* amorphous oxide with a metal composition of In:Ga:Zn = 3:1:1, In atom (bonded to 5 O; to 6 O without the defect; 2.87 Å from the defect) at interstitial H (charge -1; as a hydroxyl; nearest metals Zn at 2.4 Å, Zn at 2.7 Å, In at 2.7 Å, In at 2.9 Å and In at 2.9 Å): LAK on r2SCAN geometries (remark: such values missed their lab check, which had only other elements; a learned potential made the glass; metals trap two of the electrons, and in HSE06 such forms are almost never as stable as charge +1; includes a lasting rearrangement of the glass) ¹¹⁵In nuclear quadrupole coupling constant (C_Q) 276 MHz
* amorphous Ga-Zn oxide (Ga:Zn = 1:5), Zn atom (bonded to 4 O; 3.41 Å from the defect) at interstitial H (charge +1; as a hydroxyl; nearest metals Zn at 2.5 Å, Ga at 2.5 Å, Zn at 2.5 Å, Zn at 2.6 Å and Zn at 2.7 Å): HSE06 on r2SCAN geometries (remark: such values missed their lab check; a learned potential made the glass) ⁶⁷Zn quadrupolar coupling constant C_Q 49.8 MHz
* transition state 1 in the aqueous-phase Y–O scission of the Y2O3 model cluster Y(OH)2(H2O)-OY(OH)2(H2O) by H3PO4, 3 further explicit waters, etchant at 1 mol/L, a path on which the metal first binds the new group; at this point: Y-O forms: ωB97M-V/SMD//B3LYP-D4 bond order (Wiberg) of the Y–O linkage to the departing fragment 0.49, intrinsic atomic orbital (IAO) charge on the Y center 1.50 e, IAO charge q(O) of the leaving atom -0.82 e, Wiberg bond index (WBI) for the incipient Y–O bond 0.07
* (0001) surface of hexagonal La2O3, initially bare, after adsorbing 0.8 HCl per square nanometre, 1.20 nm² slab cell: r2SCAN+rVV10 (remark: from a provisional projection) bond-averaged H-O ICOHP for added H atoms with O coordination number 1 -9.30 eV, mean H-O bond order (ICOBI) for added H bonded to 1 O 0.79
* amorphous oxide with a metal composition of In:Ga:Zn = 1:2:1, O atom (bonded to 1 In and 2 Ga; 3.00 Å from the defect) at an O vacancy (charge 0; the missing O was bonded to 1 In and 2 Ga; nearest metals Ga at 1.5 Å, Ga at 1.6 Å, In at 2.3 Å, Zn at 2.9 Å and Zn at 2.9 Å): DFT (r2SCAN) (remark: such values missed their lab check; a learned potential made the glass) ¹⁷O quadrupolar coupling constant C_Q 5.51 MHz, quadrupolar asymmetry parameter ηQ 0.54
* aqueous-phase conversion of [Ge(OH)5]⁻ to [Ge(C6H4NO2)(OH)4]⁻ by C6H5NO2 with release of H2O, ligand, in any protonation state: picolinate: DLPNO-CCSD(T)/CBS//B3LYP-D4 plus ωB97M-V/SMD solvation with no outer waters (remark: not checked against measurements, and ωB97M-V/SMD's mean absolute error on binding constants is 9.3 log units) common logarithm of the reaction equilibrium constant at 25 °C 4.0
* Si dangling bond (backed by two C and one O) with added H near the interface of SiO2 on 3C-SiC(001), 0.8 Å into the 3C-SiC from interface 2: HISS (remark: one site in one model; shallow levels aren't counted; a lower structure may be missing) stable charge across the gap of 3C-SiC 0.00 e
* α-MoO3, point defect Se_{O}, 4c site, 1 molybdenum neighbours, average distance 1.67 Å, chemical potentials fixed at the pure-element values: rev-vdW-DF2 with HSE06 band edges (remark: not checked against measurements) defect formation enthalpy with the Fermi energy at midgap 2.37 eV, stable charge state q at midgap EF 4 e
* In-site-doped InSb (F-43m) with 4.5×10²⁰ Y atoms per cm³ (3.12% of that sublattice), periodically repeated neutral impurity, at the pure host's r2SCAN+rVV10 lattice constants, SOC not included: LAK on r2SCAN geometries (remark: not checked against measurements) free carriers per dopant in the host bands 0.00
* a-ZrSiO4, one H2 molecule, lowest-energy site in one cell, centered 2.52 Å from the nearest atom of the pristine glass, shortest contact H–O 2.34 Å: r2SCAN+rVV10 (remark: not checked against measurements; a learned potential made the glass) dissolution energy (referenced to the free gas, negative if favorable) -0.09 eV, ΔZPE of dissolution 0.13 eV
* hydrolytic cleavage of the Si–O bond in aqueous Si(OH)F2-OH, associative pathway in pure water, 3 extra explicit H2O: r2SCAN-D4/SMD//B3LYP-D4 (remark: this method missed its lab check) Gibbs free energy barrier at 25 °C (largest rise from the reactants or any preceding minimum) 25.7 kJ/mol, log10 of the per-bond transition state theory rate in s⁻¹ at 25 °C in pure H2O 8.3
* 3C-CSi (space group F-43m), point defect Ir_{Si}, 3C structure, spin-1/2 center with net charge 0 and roughly Cs symmetry: PBEsol on HSE06 geometries (remark: probably depends on the cell's size) total spin population on the C atoms 0.35 electrons, total spin population on the Ir atoms 0.11 electrons, total spin population on the Si atoms 0.54 electrons
* aqueous cleavage of the Si-C bond of SiF3-CH=CH2 (a cluster model of a low-k film, as made or after a plasma) by F⁻, 3 additional explicit water molecules, 1 M etchant, associative mechanism: ωB97M-V/SMD//B3LYP-D4 (remark: this method missed its lab check) Gibbs free energy barrier at 25 °C (largest rise from the reactants or any preceding minimum) 113.0 kJ/mol, log10 of the Eyring rate constant per bond (s⁻¹) at 25 °C and 1 M etchant -7.0, Eyring log(k2/M⁻¹ s⁻¹) per bond at 25 °C and infinite dilution -4.3
* zinc-blende AlAs (space group F-43m), Si on Al's site next to a vacancy of Al, charge -2: DFT (r2SCAN) (remark: leaves out electrons in basins with no nucleus) Bader charge of one As atom 4.2 Å from the defect center -1.69 e, Al Bader charge averaged over 2 atoms located 4.4 Å from the center of the defect 1.96 e, Al Bader charge averaged over 4 atoms located 5.2 Å from the center of the defect 1.97 e, Bader charge of one Al atom 5.9 Å from the defect center 1.97 e
* gaseous SiH3(OH), name: silanol: G0W0@ωB97X-D3(BJ)//ωB97X-D3(BJ) (remark: not checked against measurements) binding energy of occupied level 7, counted from the highest, with levels of like energy grouped 31.7 eV
* 3-atom Sn cluster on the Ir(111) surface, most stable horizontal arrangement: r2SCAN+rVV10 shortest intracluster Sn–Sn distance 3.36 angstrom, d_min(Ir_surf) 2.66 angstrom, Bader charge transfer from the cluster to the support (positive when the cluster loses electrons) 1.77 e, sum of the Hirshfeld spin moments of the cluster atoms 0.0 μ_B, cluster–substrate binding energy excluding the relaxation of the detached cluster (positive = bound) 11.75 eV
* Cl/Si0.5Ge0.5(100)-(2×1) with two Cl per dimer, one on each atom, O atom (bonded to Ru; one of 2 alike) of intact adsorbed RuO4, adsorbed at a surface density of 0.82 × 10¹⁴ per cm²: r2SCAN ΔSCF on r2SCAN+rVV10 geometries (remark: not checked against measurements; one random arrangement of the alloy; at best metastable, as a reacted form is lower; a bond of the surface opens; less sure, as electrons probably drifted into a level that the hole pulls down) O 1s binding energy shift relative to O bonded to Ru in gas-phase RuO4 -3.29 eV, final-state relaxation contribution to the O 1s chemical shift from oxygen bonded to ruthenium in the free RuO4 molecule -3.16 eV
* initially bare InP(110), after adsorbing 2.7 Br per nm², removal of one surface atom as InBr(g), 1.47 nm² cell: rev-vdW-DF2//r2SCAN+rVV10 (remark: not checked against measurements; a rebuilt layer, which a real surface needn't reach; an upper bound) removal energy at the easiest site found, with any ligands taken from the surface 2.07 eV
* amorphous In-Ga oxide (In:Ga = 1:2), In atom (bonded to 6 O; 3.35 Å from the defect) at interstitial H (charge -1; as H on metal; nearest metals Ga at 1.7 Å, Ga at 1.9 Å, In at 3.3 Å, Ga at 3.4 Å and Ga at 3.4 Å): DFT (r2SCAN) (remark: such values missed their lab check, which had only other elements; a learned potential made the glass; usually not the lowest form at this charge; the sign means little, as η is near 1) ¹¹⁵In nuclear quadrupole coupling constant (C_Q) -207 MHz, quadrupolar asymmetry parameter ηQ 0.97
* third transition state in the aqueous cleavage of the Si-O bond of Si(CH3)F2-OSiH3 (a cluster model of a low-k organosilicate) by acid hydrolysis with H3O⁺, 3 further explicit waters, etchant at 1 mol/L, associative path; at this point: Si-O breaks and H transfer: B3LYP-D4/C-PCM internuclear distance of the scissile Si–O bond to the leaving group 2.045 angstrom, magnitude of the unstable-mode frequency 413 cm⁻¹
* hexagonal C (space group P6_3/mmc), cleavage along the (11-20) plane, graphite-type, cleavage between atomic planes with spacing d = 1.23 Å: r2SCAN+rVV10 traction at a rigid opening displacement of 0.15 Å 74.1 GPa, traction at a rigid opening displacement of 0.3 Å 106.9 GPa, traction at a rigid opening displacement of 0.45 Å 117.2 GPa, traction at a rigid opening displacement of 0.5 Å 117.7 GPa, traction at a rigid opening displacement of 0.6 Å 115.6 GPa, traction at a rigid opening displacement of 0.8 Å 104.3 GPa
* amorphous indium gallium oxide (In:Ga = 1:1 in atomic ratio) with interstitial oxygen, site where the defect resides as a peroxide in charge state 0, first O coordinated by In (2.26, 2.31, 2.41 Å), second O by In (2.16, 2.30 Å), Fermi level at the conduction band minimum, relative to ½O2: HISS (remark: a learned potential made the glass; not checked against measurements, and a related check on crystals missed; a single hole may be bound too weakly; one site in one model; a lower form of another sort isn't counted) E_f (q = -1) 0.16 eV
* Al(Me-amd)Cl2 adsorbed on Al/Cu-terminated η2-CuAl(001) (axes b < c < a), Me-amd: N,N'-dimethylacetamidinate: rev-vdW-DF2 ΔE_ZPE upon adsorption 0.05 eV, sum of net atomic Bader charges over the adsorbate -0.47 e, ΔWF on adsorption, 1.23 nm² per adsorbate -0.81 eV, highest harmonic wavenumber of the adsorbate 3076 cm⁻¹
* CH3C(O)CHCCH2 adsorbate on the Al/Ru-terminated RuAl(110) facet: RPBE//rev-vdW-DF2 (remark: the same calculation in rev-vdW-DF2 missed its lab check on binding energies) adsorption free energy in the harmonic approximation at 200 °C and 10 Pa -0.22 eV, adsorption free energy in the harmonic approximation at 300 °C and 10 Pa 0.10 eV, adsorption free energy in the harmonic approximation at 400 °C and 10 Pa 0.41 eV
* a free-standing (001) film of 6 cation layers cut from tetragonal (P42/nmc) ZrO2, indexed on a 3.6 × 3.6 × 5.2 Å cell, with 1 HF taken up on each face per 26 Å² cell: PBEsol on r2SCAN+rVV10 geometries (remark: not checked against measurements; the film left that phase as it relaxed, and what it became depends on the search; the bare film is only metastable) binding energy per adsorbed HF relative to the pristine film (negative for favorable binding) -2.237 eV
* MgO, Vac_{Mg}-Na_{Mg} pair, charge -1, spin 1, about C2v symmetry, nucleus: Na with 6 O at 2.21 to 2.25 Å, part of the defect, 2.25 Å from the atom with the most spin: hybrid DFT (HSE06) (remark: the isotropic part lacks core polarization) smallest-magnitude principal value of the ²³Na hyperfine tensor -1.82 MHz, principal ²³Na hyperfine coupling constant (intermediate in magnitude) -2.75 MHz, ²³Na HFC principal value Ai (largest in magnitude) -4.54 MHz
* reaction HfCpCl* → Hf(Cp)* + Cl* on Hf/N-terminated HfN(100): rev-vdW-DF2 Hf-Cl bond length in the transition state (breaking bond) 3.49 angstrom, ν‡ (magnitude of the imaginary frequency, fixed slab) 73 cm⁻¹, net adsorbate charge at the transition state from Bader analysis -0.33 e, zero-point energy correction to the forward activation energy 0.01 eV
* polar tetragonal (P4mm) PbZr0.5Ti0.5O3(001) slab between the (001) faces of two short-circuited copper electrodes, 16 cation planes thick, ending in (Zr,Ti)O2 below and PbO above, ordered alloy, fcc Cu strained to fit the film, single domain, polarized away from the top interface, at the interface that the polarization points away from: r2SCAN+rVV10 (remark: not checked against measurements; an interface reacted) N_contacts/A for O(film)–Cu(electrode) 15.7 per nm², minimum distance between O in the film and Cu in the electrode 1.98 angstrom, average O(film)–Cu(electrode) contact distance 2.07 angstrom, N_contacts/A for Pb(film)–Cu(electrode) 12.6 per nm², minimum distance between Pb in the film and Cu in the electrode 2.84 angstrom, average Pb(film)–Cu(electrode) contact distance 2.86 angstrom
* a free-standing (001) film of 6 cation layers cut from monoclinic (P21/c) HfO2, 2×1 cell, bare, doped with 1 Ta for Hf and 1 N for O per 53 Å² cell, dopants in the middle layers: LDA on r2SCAN+rVV10 geometries (remark: not checked against measurements) solution energy, taking up monoclinic TaON and giving off monoclinic HfO2 0.572 eV per Ta, doping-induced change in vacuum-level offset (absolute value) 0.20 eV
* amorphous SiO2 surface at a coverage of 4.1 OH per nm², surface O atom (bonded to Si, and to Nb of the adsorbate; level with the adsorbate-free surface's top heavy atom; one of 2 alike) beside the adsorbed product of the step O-H* + O-NbCl4* → (O)2NbCl3* + HCl (earlier: NbCl5 binds at O-H and loses Cl as HCl), adsorbed at a surface density of 0.69 × 10¹⁴ per cm²: HSE06 ΔSCF on r2SCAN+rVV10 geometries (remark: its lab check passed, but had no case like this; one small patch, and a learned potential made the glass; the surface is metastable, as it has a lower form; the product may have lower forms) O 1s core ionization energy (relative to the vacuum level of the surface with no adsorbate, calibrated using one experimental peak) 537.55 eV, O 1s BE shift from the substrate signal -0.62 eV
* CHF3 adsorbed on Si(111), with one Cl on each top Si atom, coverage 0.87 per nm², intact: ωB97M-V//r2SCAN+rVV10 (remark: not checked against measurements) binding energy to the surface (negative if bound) -0.17 eV
* oxygen-vacancy–hydrogen complex near the interface of SiO2-capped GaN(1-100), d_int = 0.7 Å (in a-SiO2, from interface #1): hybrid DFT (HSE06) (remark: one site in one model; the passivant doesn't stay bonded at the defect; not checked against measurements) binding energy relative to an isolated H atom (positive if bound) with the Fermi level at the valence band maximum of GaN 4.20 eV